Computed values

At the r²SCAN+rVV10//rev-vdW-DF2 level, SiBr<sub>2</sub>CH<sub>3</sub>* → SiBrCH<sub>3</sub>* + Br* on the Mo/Si-terminated (110) surface of tetragonal MoSi<sub>2</sub> (remark: the same calculation in rev-vdW-DF2 missed its lab check; no saddle, and the path may rise further) shows a proposed-path barrier height above the adsorbed initial state of 0.15 eV.

According to optB88-vdW//rev-vdW-DF2, the conversion of adsorbed Hf(NH<sub>2</sub>)F<sub>2</sub> to adsorbed Hf(HF)(NH)F on the Hf/N-terminated HfN(100) surface (remark: the same calculation in rev-vdW-DF2 missed its lab check; no saddle, and the path may rise further) has a proposed-path barrier height above the adsorbed initial state of 2.77 eV.